DFT results

Compound  Symmetry  Case  Functional  Remark  Result
MgCd3Zn2S6  P1  neutral S antisite on the Cd site (site 3 of 3), 24 atoms per supercell  GGA-PBE  -  net μ_spin per cell 1.997 Bohr magnetons; largest local magnetic moment (spin contribution) 0.594 Bohr magnetons
Li5Mg  P-62m  -  r²SCAN  -  electronic DOS in a window of about ±0.4 eV centered on the Fermi energy 0.410 states/eV per atom
YScN2 (110) surface  P4/mmm  9.4 Å slab  HSE06  -  electron affinity (EA) 2.60 eV
TaTi2SnSe8  P2/m  neutral Li in an interstitial position, 24 atoms per supercell  PBE+D3(BJ)  -  electronic DOS in a window of about ±0.4 eV centered on the Fermi energy 0.382 states/eV per atom
Mg4Ni3 (110) surface  C2/m  11.4 Å slab  GGA-PBEsol  -  γ_surf 1.19 J/m2
PtNiGe2  Pmn21  (100) surface, 7.2 Å film  GGA-PBE  -  γ_surf 1.24 J/m2
TaMoS4  Cm  -  PBE+D3(BJ)  -  atomic volume 17.8 Å^3/atom
t-zirconia (100) surface  -  3.6 Å slab  GGA-PBE  -  nearest-neighbor distance averaged over all atoms 1.994 Å; slab thickness between the outermost nuclei 1.891 Å; shortest interatomic distance d_min 1.994 Å
ordered Mg0.2Zn0.8O  I-4  -  GGA-PBE  -  electron band mass 0.20 m₀
PZT 50/50  P4mm  vanadium-for-Ti substitution, substituted fraction x = 1/4  LDA  doubtful  largest local magnetic moment (spin contribution) 0.793 Bohr magnetons
Zr3O  P6322  neutral C interstitial, 24-atom cell  GGA-PBE  -  maximum host-atom displacement 0.048 Å
HgCdSTe  P3m1  (11-20) surface, 6.6 Å film  r²SCAN  -  valence band maximum below the vacuum level 5.79 eV